First-principles data

Calculations on ReO(PO4) (space group P-1, triclinic) with r²SCAN yield a max. atomic moment of 0.85 Bohr magnetons, a μ_0M of 0.00 T and a lowest energy among non-FM spin configurations, referenced to FM of -44 meV per magnetic atom.
Calculations on Mn2SiTe4 (space group Pccm, orthorhombic) with r²SCAN+rVV10 yield a max. atomic moment of 4.23 Bohr magnetons, a μ_0M of 0.00 T and a lowest energy among non-FM spin configurations, referenced to FM of -306 meV per magnetic atom.